* Ag₃Sb (space group Pmmn, No. 59), (010)-plane biaxial strain: +2.25%: LDA (VWN) density of states within about 0.2 eV of the Fermi level 0.244 states/eV per atom
* GaY₃N (space group Pm3̄m, No. 221): HSE density of states within about 0.2 eV of the Fermi level 0.335 states/eV per atom
* Al₂In₂NSb₃ (space group P3m1, No. 156): SCAN+rVV10 density of states within about 0.2 eV of the Fermi level 0.137 states/eV per atom
* Pt₃Nb (space group P4/mmm, No. 123): LDA (VWN)+SOC density of states within about 0.2 eV of the Fermi level 0.846 states/eV per atom, mean Fermi velocity 4.853 10⁵ m/s
* SnHg₃SeTe₃ (space group P4/mmm, No. 123): GGA-PBEsol density of states within about 0.2 eV of the Fermi level 0.425 states/eV per atom, shear modulus (Hill average) 21.42 GPa, Young's modulus (Hill average) 57.03 GPa, elastic constant C11 80.27 GPa, elastic constant C12 47.83 GPa, elastic constant C13 35.98 GPa
* CoMn (space group P6̄m2, No. 187): r²SCAN density of states within about 0.2 eV of the Fermi level 1.292 states/eV per atom, mean Fermi velocity 3.197 10⁵ m/s, shear modulus (Hill average) 148.9 GPa, Young's modulus (Hill average) 383.8 GPa, elastic constant C11 492.0 GPa, elastic constant C12 245.0 GPa
* ordered Zr₀.₅Ti₀.₅N (space group Pmmn, No. 59): HSE density of states within about 0.2 eV of the Fermi level 0.304 states/eV per atom
* RhPtAl2 (space group Cmmm): r²SCAN+SOC density of states within about 0.2 eV of the Fermi level 0.287 states/eV per atom, mean Fermi velocity 7.730 10⁵ m/s
* MgCdCaSi₂ (space group I4̄m2, No. 119): GGA-PBEsol density of states within about 0.2 eV of the Fermi level 0.416 states/eV per atom, shear modulus (Hill average) 14.35 GPa, Young's modulus (Hill average) 39.91 GPa, elastic constant C11 99.39 GPa, elastic constant C12 28.75 GPa, elastic constant C13 46.91 GPa
* PtPdF₆ (space group R3̄, No. 148), uniaxial strain ∥ [0001]: +1%, transverse dimensions constant: r²SCAN+SOC density of states within about 0.2 eV of the Fermi level 1.081 states/eV per atom
* SnPtMg₂ (space group P6₃/mmc, No. 194): GGA-PBEsol density of states within about 0.2 eV of the Fermi level 0.223 states/eV per atom, shear modulus (Hill average) 40.20 GPa, Young's modulus (Hill average) 105.2 GPa, elastic constant C11 170.4 GPa, elastic constant C12 114.3 GPa, elastic constant C13 25.47 GPa
* Ga₅Hf₃ (space group Pmmm, No. 47): LDA density of states within about 0.2 eV of the Fermi level 0.455 states/eV per atom
* AuHf₂C (space group R3m, No. 160), at the lattice parameters of Nb₂AuC: HSE12s density of states within about 0.2 eV of the Fermi level 0.754 states/eV per atom, mean Fermi velocity 3.329 10⁵ m/s
* antifluorite Be₂Si: HISS density of states within about 0.2 eV of the Fermi level 0.082 states/eV per atom
* RhNiCuIn (space group F-43m): AM05 density of states within about 0.2 eV of the Fermi level 0.319 states/eV per atom, mean Fermi velocity 5.622 10⁵ m/s
* Hf3NbN4 (space group P-6m2): r²SCAN density of states within about 0.2 eV of the Fermi level 0.345 states/eV per atom
* Li₃Nb₄ (space group P6/mmm, No. 191): vdW-DF-cx (remark: doubtful) density of states within about 0.2 eV of the Fermi level 1.072 states/eV per atom
* Ti₂SbS (space group R3m, No. 160): HSE density of states within about 0.2 eV of the Fermi level 0.476 states/eV per atom, mean Fermi velocity 4.895 10⁵ m/s
* CuPtS₂ (space group Pmna, No. 53): HSE density of states within about 0.2 eV of the Fermi level 0.245 states/eV per atom
* Ta₂NbC₂ (space group R3̄m, No. 166), at the lattice parameters of NbV₂C₂: HSE density of states within about 0.2 eV of the Fermi level 0.197 states/eV per atom
* ordered PtSi₀.₇₅Ge₀.₂₅ (space group Pm, No. 6), -2% axial strain in the [001] direction: vdW-DF-cx density of states within about 0.2 eV of the Fermi level 0.239 states/eV per atom
* TiScMg (space group P4/nmm, No. 129): HISS density of states within about 0.2 eV of the Fermi level 0.650 states/eV per atom
* InTaTiC (space group P6̄m2, No. 187), at the lattice parameters of TiVInC: r²SCAN density of states within about 0.2 eV of the Fermi level 0.307 states/eV per atom
* NiMgP (space group P4/nmm, No. 129): SCAN density of states within about 0.2 eV of the Fermi level 0.486 states/eV per atom